## perovskite CaRuO$_{3}$
PBEsol results
magnetic moment: 0.23 μ_B/atom

## H4MnO2Br2 (space group C2/m)
HSE06 results
magnetic moment: 0.56 μ_B/atom

## L10 FePt (1 1 0), film thickness 11.4 Å
WC results
magnetic moment: 1.69 μ_B/atom

## rhombohedral MgFeO$_{2}$ (11$\bar{2}$0) (space group R$\bar{3}$m), film thickness 5.9 Å
PBEsol results
magnetic moment: 1.00 μ_B/atom

## monoclinic Nb$_{2}$Cr$_{2}$CN (0 1 0) (space group P2$_{1}$/m), film thickness 7.6 Å
PBEsol results
remark: doubtful
magnetic moment: 0.18 μ_B/atom

## orthorhombic CoNiB (space group Fmmm)
PBE results
magnetic moment: 0.22 μ_B/atom

## monoclinic Fe$_{3}$Ni$_{5}$B$_{4}$ (space group Pm)
r2SCAN results
magnetic moment: 0.70 μ_B/atom

## monoclinic CuCrBr$_{4}$ (space group P2/m)
optB88-vdW results
magnetic moment: 0.50 μ_B/atom

## CrSnO4 (space group Cmmm)
HSEsol results
magnetic moment: 0.33 μ_B/atom

## VB$_{2}$, (11$\bar{2}$0)-oriented slab, ≈8 Å thick, V → Cr substitution at the outermost V sites
WC results
magnetic moment: 0.16 μ_B/atom

## fcc Co (1 1 0), film thickness 8.7 Å
PBE results
magnetic moment: 1.73 μ_B/atom

## hexagonal IrCo$_{3}$ (space group P$\bar{6}$m2)
PBE results
magnetic moment: 1.32 μ_B/atom